Calculated properties

VTe4 in P4/mcc, interstitial Au by r2SCAN+rVV10 => single-atom gold binding energy in the host -0.90 eV, volume change on inserting one Au atom 7.0 Å³, net spin moment change of the simulation cell after inserting one gold atom 7.07 μ_B